Computed values

Within DFT-r2SCAN, the Al-C pair (AlSi–CSi) in beta-Si₃N₄ (charge state 0, C1 symmetry) is found to have a ⟨d(C–N)⟩ over 3 N neighbors of the defect C of 1.388 Å and a total spin moment m_spin of 1 Bohr magnetons.